Calculated properties

Q: What does PBEsol give for MgNiSc2 (space group P4/mmm) (remark: doubtful: the cell and its end members may not have kept one structure)?
A: The formation energy referenced to the Pm-3m phases of MgSc and NiSc is 134.4 meV/atom.